According to r2SCAN, LaNi4Ga in Cmmm has a mean Bader basin volume V_Bader of La of 19.6 Å3, a mean Bader basin volume V_Bader of Ni of 13.4 Å3 and a mean Bader basin volume V_Bader of Ga of 14.2 Å3.